Formula, Space group, Case, Method, Result
BaSr(O2)2, "C2/m, No. 12", -, r2SCAN, magnetic moment per atom 0.00 Bohr magnetons per atom
InSiTe3, "P-31m, No. 162", -, r²SCAN+rVV10, lowest Γ-point optical vibrational wavenumber 38 cm-1; highest phonon frequency at Γ with the non-analytical term correction 488 cm-1; total (electronic + ionic) dielectric constant normal to the layers 9.34
HfZn(310) surface, "Pm-3m, No. 221", -, r²SCAN+rVV10, surface formation energy 2.39 J m-2
Fe6Ge2B, "P-62m, No. 189", -, r2SCAN, volume 11.4 Å³/atom
Ca2Cu3AlGe4, "C222, No. 21", -, r2SCAN, density ρ 5.50 g cm⁻³; decomposition energy (negative if stable) 2 meV per atom; cohesion energy 3.93 eV per atom; DOS(EF) 0.20 per eV per atom
Mg4Se3S, "R3m, No. 160", "temperature: 300, mass of: Mg, mass: 67.0", "Boltzmann equation in r²SCAN, with Mg's mass set to 67", "share of κ_lat due to interband phonon tunnelling at 300 K (r2SCAN, Boltzmann equation, mass substitution on one element) 1.45 %; 4-phonon to total scattering rate ratio τ_4ph⁻¹/τ_tot⁻¹ for heat-carrying modes with one element's mass rescaled (phonon BTE, r2SCAN, 300 K) 12.7 %; phonon MFP at 50% κL accumulation at 300 K from the r2SCAN BTE with the atomic mass of one element modified 77.5 nm; κph,a (300 K, r2SCAN BTE, modified mass for one atomic species) 13.51 W/mK; phonon thermal conductivity along the b axis at T = 300 K from r²SCAN Boltzmann transport calculations with the mass of one atomic species modified 13.51 W/mK; κL along c at 300 K (r2SCAN BTE, mass of one atomic species changed) 10.60 W/mK"
Ti3Mn2In, "P4/mmm, No. 123", -, r2SCAN, bulk modulus B 153 GPa
GdMoO4Cl, "C2/m, No. 12", -, r²SCAN+U, MFP above which phonons contribute half of κL at 300 K from the Boltzmann transport equation with r²SCAN+U 14.7 nm; r2SCAN+U BTE 4ph share of heat-carrying phonon scattering at T = 300 K 21.9 %; enhancement of lattice thermal conductivity by isotopic purification at 300 K (r2SCAN+U) 0.51 %
Ti5O(11-1) surface, "C2/c, No. 15", -, r2SCAN, surface formation energy 2.29 J m-2
MgCdZn2Te4(102) surface, "I-42m, No. 121", -, r²SCAN+rVV10, valence band maximum below the vacuum level 5.61 eV
Sc2HgN, "P6_3/mmc, No. 194", -, r2SCAN, bulk modulus B 114 GPa
L12 YPt3, -, -, "phonons alone in r²SCAN, at 300 K", mean free path of conduction electrons at 300 K with the r2SCAN meta-GGA 11.0 nm